First-principles data

PtAuSi2 in P21/m was studied in LDA (remark: doubtful: it includes the strain energy of another functional's geometry), where its formation energy from the elements equals -0.25 eV atom⁻¹. CdSnO3 in R3c was studied in PBEsol, where its formation energy from the elements equals -1.50 eV atom⁻¹. Within SevenNet-l3i5 (machine-learned potential), Nb2TaCN2 in I4mm is found to have a formation energy from the elements of -0.83 eV atom⁻¹. Within r2SCAN+D3(BJ), Sb3B5N8 in P3m1 (remark: doubtful) is found to have a formation energy from the elements of 0.12 eV atom⁻¹. SnGe2Te3 in Immm was studied in MS2 (remark: doubtful: it includes the strain energy of another functional's geometry), where its formation energy from the elements equals -0.12 eV atom⁻¹. SnSiO4 in P63mc was studied in MACE-MPA-0 (machine-learned potential), where its formation energy from the elements equals -2.13 eV atom⁻¹. Cs3CoO3 in P21/c was studied in PBE+U, where its formation energy from the elements equals -1.47 eV atom⁻¹. Within PBE+U, EuPd4Bi12 in Im-3 is found to have a formation energy from the elements of -0.26 eV atom⁻¹. SrLa2P2Cl2 in Cc was studied in PBE, where its formation energy from the elements equals -1.87 eV atom⁻¹. Within PBEsol, VZrTi2Si8 in Amm2 is found to have a formation energy from the elements of -0.60 eV atom⁻¹. TiMoCN in P3m1 was studied in PET-MAD-S 1.6 (machine-learned potential), where its formation energy from the elements equals -0.87 eV atom⁻¹. Within r2SCAN, Cs2GeF6 in Fm-3m is found to have a formation energy from the elements of -3.02 eV atom⁻¹. Within r2SCAN, gamma-GeTe in Pnma (remark: doubtful: it includes the strain energy of another functional's geometry) is found to have a formation energy from the elements of -0.01 eV atom⁻¹. In the lab, GeTe (R3m) shows a formation enthalpy of -7.8 kcal/mol (298 K). Within r2SCAN, CdS in P63mc (started as P63mc) is found to have a formation energy from the elements of -0.80 eV atom⁻¹. Experiment gives CdS (hexagonal, P63mc) a formation enthalpy of -161.9 kJ/mol. Hf4S3Se3Te2 in Pm was studied in LDA (remark: doubtful: it includes the strain energy of another functional's geometry), where its formation energy from the elements equals -1.32 eV atom⁻¹. AlIn3SbP3 in R3m was studied in PBEsol, where its formation energy from the elements equals -0.19 eV atom⁻¹. Within PBEsol, Au2CuInSn4 in Pmn21 is found to have a formation energy from the elements of -0.08 eV atom⁻¹. Within MACE-MPA-0 (machine-learned potential), Zr2SiO3 in P-6m2 (remark: doubtful: it relaxed to a cell whose proportions differ from the given one's by over 8%) is found to have a formation energy from the elements of -1.92 eV atom⁻¹. Ge5Si3 in P3m1 was studied in PBE (remark: doubtful: it includes the strain energy of another functional's geometry), where its formation energy from the elements equals 0.04 eV atom⁻¹. Within PBE, Hf2Ti2NbN5 in Cm (remark: doubtful: it includes the strain energy of another functional's geometry) is found to have a formation energy from the elements of -1.64 eV atom⁻¹. Within PBE+D3(BJ), TiW2MoS8 in Pmm2 is found to have a formation energy from the elements of -1.01 eV atom⁻¹. Within SevenNet-l3i5 (machine-learned potential), ScGaTe2H2 in Pmm2 (remark: doubtful: it relaxed to a cell whose proportions differ from the given one's by over 8%) is found to have a formation energy from the elements of -0.35 eV atom⁻¹. ScGa3Al2N6 in Cm was studied in PBE, where its formation energy from the elements equals -0.94 eV atom⁻¹. Within PBE, YPt2Sb2 in I4/mmm is found to have a formation energy from the elements of -0.56 eV atom⁻¹.